Simulation summary

Within PBE0, Ca<sub>18</sub>Mg<sub>5</sub>PtO<sub>24</sub> (P1) is found to have a computed band-gap energy of 4.8 eV.

LiSn<sub>2</sub>O<sub>3</sub>(OH)<sub>3</sub> (Cm) was studied in DFT-HSE06, where its computed band-gap energy equals 4.7 eV.